{"formula": "GaAgRuLa₂", "sg": "P2₁/m, monoclinic", "xc": "r2SCAN meta-GGA", "interband ε2 (3 eV)": 13, "interband ε2 (5 eV)": 6.3}
{"formula": "RuTaLa", "sg": "P4/nmm, tetragonal", "xc": "r2SCAN meta-GGA", "interband ε2 (3 eV)": 20, "interband ε2 (5 eV)": 10}
{"formula": "AgAuNb2Se4", "sg": "P-3m1", "xc": "r2SCAN meta-GGA", "interband ε2 (0.5 eV)": 0.07, "interband ε2 (0.75 eV)": 6.0, "interband ε2 (1 eV)": 11, "interband ε2 (1.25 eV)": 11, "interband ε2 (1.5 eV)": 13, "interband ε2 (2 eV)": 9.5}
{"formula": "ZnIr₅Sc₄", "sg": "P4/mmm, tetragonal", "xc": "r2SCAN meta-GGA", "interband ε2 (0.5 eV)": 43, "interband ε2 (0.75 eV)": 50, "interband ε2 (1 eV)": 59, "interband ε2 (1.25 eV)": 35, "interband ε2 (1.5 eV)": 23, "interband ε2 (2 eV)": 14}
{"formula": "Al₂Cu₄Pa", "sg": "I4/mmm, tetragonal", "xc": "r2SCAN meta-GGA", "interband ε2 (0.5 eV)": 48, "interband ε2 (0.75 eV)": 42, "interband ε2 (1 eV)": 44, "interband ε2 (1.25 eV)": 32, "interband ε2 (1.5 eV)": 29, "interband ε2 (2 eV)": 28}
{"formula": "In₂HfSc", "sg": "P4/mmm, tetragonal", "xc": "r2SCAN meta-GGA", "interband ε2 (0.5 eV)": 38, "interband ε2 (0.75 eV)": 33, "interband ε2 (1 eV)": 17, "interband ε2 (1.25 eV)": 15, "interband ε2 (1.5 eV)": 15, "interband ε2 (2 eV)": 16}
{"formula": "Ti5Ni2Ge", "sg": "I4/mcm", "xc": "r2SCAN meta-GGA", "interband ε2 (3 eV)": 18, "interband ε2 (5 eV)": 9.3}
{"formula": "Cu₂Rh₃Sb", "sg": "P3̄m1, trigonal", "xc": "r2SCAN meta-GGA", "interband ε2 (0.5 eV)": 37, "interband ε2 (0.75 eV)": 34, "interband ε2 (1 eV)": 31, "interband ε2 (1.25 eV)": 27, "interband ε2 (1.5 eV)": 24, "interband ε2 (2 eV)": 21}